Calculated properties

GeSi3O8 [C2/m]; hybrid DFT (HSE06); calculated band gap 5.8 eV
ordered Sr₀.₇₅Ca₀.₂₅Se [Cmmm], biaxial ε_∥ = -2.4%, (001) plane; PW91; calculated band gap 2.3 eV
VTaO₄ [P4̄m2]; hybrid DFT (HSE06) (remark: doubtful: the step to a band edge, which was taken from another method's bands, may not hold here); calculated band gap 2.5 eV
InMgBiH₆ [P3m1]; HSE06@PBE; calculated band gap 1.0 eV
Mg2ZnO3 [P-3m1], +2% biaxial strain in the (0001) plane; DFT (LDA); calculated band gap 3.2 eV
cubic perovskite YAlO3 [Pm-3m]; PBE0@PBE; calculated band gap 5.4 eV
ordered Rb₁.₅Li₀.₅O [Pn3̄m]; hybrid DFT (HSE06); calculated band gap 2.3 eV
Ta3W3C4 [P3m1]; DFT (PBEsol); calculated band gap 0.0 eV
α-tin monoselenide, +1.5% [010] uniaxial strain; PBE0@PBE; calculated band gap 1.8 eV [experiment: unstrained SnSe (Pnma): band gap 0.9 eV (indirect)]
Rb₂TaNbO₆ [Fm3̄m], constrained to the K₂TaNbO₆ lattice; PBE0; calculated band gap 3.8 eV
AuGaF₄ [Cmmm]; HSE06@PBE (remark: doubtful: the step to a band edge, which was taken from another method's bands, may not hold here); calculated band gap 1.4 eV
Co3NiSi4 [R3], -4.5% uniaxial strain along [1-100]; PW91; calculated band gap 0.0 eV